- amorphous InGaZnO4 (cooled at 270 K/ps), In atom (neighbours O at 2.09, 2.11, 2.11, 2.14 and 2.21 Å; nearest metal Ga at 3.12 Å; 4.6 Å from the defect) at an O vacancy holding one H (charge 0; as H on metal; the missing O was bonded to 2 In and 1 Ga; nearest metals Ga at 1.9 Å, In at 2.3 Å, Zn at 2.7 Å, In at 2.7 Å and In at 3.6 Å): LAK on r²SCAN geometries (remark: not checked against measurements; a learned potential made the glass; it may ionize in a larger cell; the isotropic part lacks core polarization; this form is never the stable one in HSE06) isotropic hyperfine parameter a for In-115 99.0 MHz, smallest-magnitude principal value of the ¹¹⁵In hyperfine tensor 97.0 MHz, principal ¹¹⁵In hyperfine coupling constant of intermediate magnitude 97.0 MHz, largest-magnitude principal value of the ¹¹⁵In hyperfine tensor 103 MHz